Calculated properties

Ir4PbGe3 (space group Pm, No. 6) / DFT-r2SCAN / formation energy -0.16 eV/atom
Rb2LiCoCl6 (space group P-3m1), (11-20) surface, 10.3 Å film / DFT-r2SCAN / surface energy 0.23 J/m2